VSiP (space group No. 12) was studied in DFT (r2SCAN), where its absorption of a small sphere in water (400 to 700 nm) equals 6.0 μm²/μm³ and its absorption of a small sphere in water (700 to 1350 nm) equals 1.7 μm²/μm³.